First-principles data

Formula & Symmetry & System & Functional & Remark & Heat of formation [eV/atom] \\
\hline
trigonal hafnium zirconium vanadium nitride (HfZrVN$_3$) & P3m1, #156 & - & DFT-PBEsol & doubtful: it includes the strain energy of another functional's geometry & -1.66 \\
monoclinic Ag$_2$Cu$_2$NiPdSn$_2$ & Pm, #6 & superlattice, 1/1 stacking & PET-OMat-S (machine-learned potential) & - & -0.06 \\
Al2B2N2AsP & P-6m2 & 2 + 2 superlattice & PET-OMat-S+D3(BJ) (machine-learned potential) & - & -0.31 \\
orthorhombic CGe$_2$Si$_2$Sn & Imm2, #44 & - & DFT-PBEsol & - & 0.35 \\
TiZrN2 & P-6m2 & - & DFT-PBE & - & -1.62 \\
trigonal ordered Al$_{0.5}$Ga$_{0.5}$Sb & P3m1, #156 & - & DFT-PBEsol & - & -0.11 \\
cubic CsPbCl3 & Pm-3m & - & DFT-PBEsol & - & -1.54 \\
monoclinic S$_2$Se$_2$TaW & Pm, #6 & - & PBE+D3(BJ) & - & -0.86 \\